Calculated properties

monoclinic hafnia (P2_1/c), S_O–Lu_Hf center, charge -1, on the O site with 3 Hf at 2.04 to 2.14 Å, atom: S with 4 Hf at 2.37 to 3.16 Å, 1 Lu at 2.63 Å and 8 O at 2.66 to 3.00 Å, part of the defect by r2SCAN ΔSCF (remark: such values missed their lab check, which had only other elements) => S 2p BE shift referenced to the sulfur-on-oxygen defect with charge 0 -0.32 eV, initial-state contribution to the S 2p core-level shift relative to substitutional S on the O site in charge state 0 -0.33 eV, final-state relaxation contribution to the S 2p BE shift (reference: S on the O sublattice at charge 0) 0.01 eV
α-cristobalite SiO2(101) with 4.9 single silanols per nm², band of the O-H stretch of weakly hydrogen-bonded OH bonded to Si (the lower in wavenumber of 2 such; one mode per cell) at the reacting site before the step Ge-O-H* + HfCl4 → Ge-O-HfCl3* + HCl (earlier: GeCl4 binds at O-H and loses Cl as HCl, then H2O replaces the grafted group's Cl with OH, releasing HCl (three times)), 1.6 nm² cell by rev-vdW-DF2 => average length of the stretching bonds 0.981 Å
chd* → cyclo[CH2CHCHCHCHCH]* + H* on Rh(111) with 3.0 CH2CHCH2 nm⁻² preadsorbed, 1.01 nm² cell, chd: 1,3-cyclohexadiene by optB88-vdW//rev-vdW-DF2 (remark: the same calculation in rev-vdW-DF2 missed its lab check on clean surfaces' barriers; the barrier may be too high, as the path starts above the reactants' lowest state; the layer rearranges into a higher form than its reference, and a lower one may exist; the clean surface's value is doubtful) => ΔEa,app (covered − clean), with gas-phase reference states 1.29 eV
clean (10-10) surface of GaN, surface N atom (bonded to 3 Ga, and to C of the adsorbate; level with the adsorbate-free surface's top heavy atom) beside intact adsorbed acetylacetone (enol), at a coverage of 1.01/nm² by HSE06 ΔSCF on r2SCAN+rVV10 geometries (remark: its lab check passed, but had no case like this; at best metastable, as a reacted form is lower) => N 1s BE (vs. E_vac of the adsorbate-free surface, one-point calibration to experiment) 402.24 eV, N 1s core-level shift with respect to the substrate line 0.45 eV
MgZn7Se8 (F-43m), Ni_Mg, alloy with ordered site occupancies by DFT-HSE06 (remark: less sure for a partly filled d or f shell; the host's gap may be too narrow; this method missed its lab check) => ε(0/-1) − Ev 1.95 eV, Ec − ε(0/-1) 0.55 eV
zinc-blende gallium(III) arsenide, interstitial Ag diffusion, path: the lowest for long-range travel, charge +1 by DFT-r2SCAN (remark: a rival form or path lies close; this method missed its lab check) => lowest principal value of the elastic dipole difference, saddle point minus orientation-averaged ground state (positive = expansive) -1.1 eV, middle eigenvalue of ΔP = P_saddle − ⟨P_ground state⟩, with ⟨ ⟩ the average over orientations (positive for lattice expansion) 3.1 eV, largest principal value of the saddle-point elastic dipole tensor relative to the orientationally averaged ground-state dipole tensor (positive for lattice expansion) 3.1 eV
dissociation of adsorbed Ir(CH2CHCH2)3 into adsorbed Ir(CH2CHCH2)2(CH2CHCH) and H on CH2CHCH2-precovered Ir(111) (1.9 CH2CHCH2 per nm²), lateral cell area: 1.61 nm² by harmonic transition-state theory on RPBE//rev-vdW-DF2 (remark: may be too fast, as any rise to the separated fragments isn't counted; the reactant is unbound in this method, so this means little) => log10(kf/s⁻¹) at 200 °C 13.0, log10(kf/s⁻¹) at 300 °C 13.1, log10(kf/s⁻¹) at 400 °C 13.1
B4 zinc(II) oxide, Sn_Zn–N_O center, charge +1, Cs symmetry, local vibrational mode: the only one found about its light atoms, mainly a stretch of Sn-N by DFT-r2SCAN (remark: its lab check passed, but had no case like this) => Δω_harm (¹⁴N → ¹⁵N at the defect N) -21.9 cm-1
non-crystalline In–Ga–Zn oxide with [In]:[Ga]:[Zn] = 1:3:6, O atom (bonded to 2 Ga and 1 Zn; 2.66 Å from the defect) at interstitial H (charge -1; as a hydroxyl; nearest metals Ga at 2.5 Å, Zn at 2.7 Å, Ga at 2.8 Å, Zn at 2.9 Å and In at 2.9 Å) by HSE06 on r2SCAN geometries (remark: such values missed their lab check; a learned potential made the glass; metals trap two of the electrons, and in HSE06 such forms are almost never as stable as charge +1; includes a lasting rearrangement of the glass) => ¹⁷O C_Q 6.69 MHz
monoclinic zirconium dioxide (P2_1/c), Pb_Zr, charge -1, spin 1/2, about C1 symmetry, nucleus: O with 2 Zr at 2.03 to 2.06 Å and 1 Pb at 2.30 Å, 2.3 Å from the atom with the most spin by PBEsol on HSE06 geometries (remark: this charge is never the stable one; the sign means little, as η is near 1) => eQV_zz/h at the ¹⁷O nucleus 0.85 MHz
hydroxylated α-Al2O3(0001) (15.3 bridging OH/nm²), C atom (in a molecule with no bond to the surface; bonded to 3 H and Si; one of 3 alike) of intact adsorbed SiMe3(OMe), at a coverage of 0.73/nm² by PBEsol ΔSCF on r2SCAN+rVV10 geometries (remark: its lab check passed, but had no case like this) => C 1s BE (vs. E_vac of the adsorbate-free surface, one-point calibration to experiment) 289.03 eV
reaction Cu(acac)2(g) + Si2H6(g) → Cu(s) + 2 SiH3OC(CH3)(CHC(CH3)(O))(g), acac: acetylacetonate by ωB97M-V with measured sublimation enthalpies (remark: this method missed its lab check) => enthalpy change of the reaction at 298 K -1.63 eV